Simulation summary

cubic scandium oxide, H<sub>i</sub>-H<sub>i</sub> pair, charge 0, C1 symmetry, atom: one of the defect's two H, with 1 H and 3 Sc as neighbours by r2SCAN meta-GGA (remark: the structure may be metastable in r2SCAN) → single-atom spring constant k<sub>max</sub> along the stiffest direction with all other atoms clamped 36.8 eV/Å², on-site force constant along the intermediate principal axis (all other atoms fixed) 1.49 eV/Å², on-site IFC (softest axis, other atoms fixed) 1.27 eV/Å², decrease in harmonic zero-point energy on replacing hydrogen with deuterium 66 meV
alpha-quartz germanium dioxide, P<sub>Ge</sub>-Y<sub>Ge</sub> pair, charge 0, C1 symmetry, atom: the defect's P, with 4 O as neighbours by r2SCAN meta-GGA → single-atom spring constant k<sub>max</sub> along the stiffest direction with all other atoms clamped 77.7 eV/Å², on-site force constant along the intermediate principal axis (all other atoms fixed) 57.4 eV/Å², on-site IFC (softest axis, other atoms fixed) 54.8 eV/Å²
cubic indium phosphide (F-43m), B<sub>In</sub>-H<sub>i</sub> pair, charge +1, C3v symmetry, atom: the defect's B, with 3 P and 1 H as neighbours by r2SCAN meta-GGA → single-atom spring constant k<sub>max</sub> along the stiffest direction with all other atoms clamped 13.9 eV/Å², on-site force constant along the intermediate principal axis (all other atoms fixed) 13.9 eV/Å², on-site IFC (softest axis, other atoms fixed) 5.73 eV/Å²
wurtzite gallium nitride (P6<sub>3</sub>mc), Fe<sub>Ga</sub>-N<sub>i</sub> pair, charge 0, Cs symmetry, atom: the defect's N, with 1 N, 1 Fe and 1 Ga as neighbours by r2SCAN meta-GGA → single-atom spring constant k<sub>max</sub> along the stiffest direction with all other atoms clamped 55.5 eV/Å², on-site force constant along the intermediate principal axis (all other atoms fixed) 27.3 eV/Å², on-site IFC (softest axis, other atoms fixed) 2.79 eV/Å²
w-aluminum nitride, N<sub>i</sub>, charge -1, Cs symmetry, atom: the defect's N, with 1 N and 4 Al as neighbours by r2SCAN meta-GGA → single-atom spring constant k<sub>max</sub> along the stiffest direction with all other atoms clamped 43.4 eV/Å², on-site force constant along the intermediate principal axis (all other atoms fixed) 21.7 eV/Å², on-site IFC (softest axis, other atoms fixed) 6.95 eV/Å²
HfZrO4 (Pc), F on O's site, polar orthorhombic phase, Hf and Zr in alternate (001) planes, charge -1, at a 3-fold site of O, C1 symmetry, atom: the defect's F, with 2 Zr, 1 Hf and 4 O as neighbours by r2SCAN meta-GGA → single-atom spring constant k<sub>max</sub> along the stiffest direction with all other atoms clamped 13.6 eV/Å², on-site force constant along the intermediate principal axis (all other atoms fixed) 8.02 eV/Å², on-site IFC (softest axis, other atoms fixed) 3.29 eV/Å²
α-quartz silica (P3<sub>2</sub>21), S<sub>O</sub>-F<sub>i</sub> pair, charge +1, C1 symmetry, atom: the defect's S, with 1 F and 2 Si as neighbours by r2SCAN meta-GGA → single-atom spring constant k<sub>max</sub> along the stiffest direction with all other atoms clamped 27.3 eV/Å², on-site force constant along the intermediate principal axis (all other atoms fixed) 18.9 eV/Å², on-site IFC (softest axis, other atoms fixed) 10.5 eV/Å²